{"compound": "C₁₁H₈N₂", "space_group": "No. 43", "method": "r2SCAN with spin–orbit coupling", "SOC-induced valence-band spin splitting [meV]": 0.00, "conduction-band spin splitting Δ_c [meV]": 0.00}